Cu3Au-type TiPt₃, point defect Sc_Pt, 3.7% Sc
functional: DFT-r2SCAN
DOS within ~0.4 eV of E_F: 0.684 states/eV per atom

TiWSi [Pnma, No. 62], (001) facet, 8.0 Å film
functional: PBEsol+DMFT
long-time d-shell moment in the paramagnet (maximum over sites): 0.134 μ_B
largest instantaneous d-shell magnetic moment: 1.613 μ_B
ratio of the quasiparticle effective mass to the band mass: 1.091